PBEsol on HSE06 geometries run on rutile titanium dioxide, titanium–oxygen divacancy, charge -1, spin 1/2, about C1 symmetry, nucleus: O with 2 Ti at 1.75 to 1.86 Å, 2.77 Å from the atom with the most spin (remark: this charge is never the stable one) finished: isotropic part of the ¹⁷O hyperfine tensor = -3.74 MHz, anisotropic ¹⁷O hyperfine coupling constant b (A∥ = a + 2b) = -5.21 MHz, ¹⁷O quadrupole coupling constant = -0.85 MHz, spin-up minus spin-down electron count in the atom's Voronoi cell = 0.034 electrons